First-principles data

- reaction MnS<sub>2</sub>(g) + e⁻ → MnS⁺(g) + S⁻(g) + e⁻: B2GP-PLYP-D3(BJ)//ωB97X-D3(BJ) (remark: not checked against measurements) thermochemical threshold energy at 0 K 8.80 eV
- gas-phase ion-pair process e + InO<sub>2</sub> → InO⁺ + O⁻ + e with the cation as an ion–neutral complex: B2GP-PLYP-D3(BJ)//ωB97X-D3(BJ) (remark: not checked against measurements) thermochemical threshold energy at 0 K 9.80 eV